Calculated properties

r2SCAN+rVV10//rev-vdW-DF2 run on reaction Rh(Cp)* → Rh(cyclo[CCHCHCHCH])* + H* on Rh(100) (remark: this method puts whole depositions too far uphill; an adsorbate's ring lies on the surface, and has nearly left its metal) finished: ΔE_r (each adsorbed species calculated separately) = -0.31 eV
PBEsol on HSE06 geometries run on wurtzite AlN in P63mc, Zr on Al's site next to a vacancy of N, charge +1, spin 1/2, about Cs symmetry, nucleus: Al with 4 N at 1.88 to 1.96 Å, 4.75 Å from the atom with the most spin finished: quadrupole coupling constant C_Q(²⁷Al) = 6.37 MHz, spin-up minus spin-down electron count in the atom's Voronoi cell = 0.006 electrons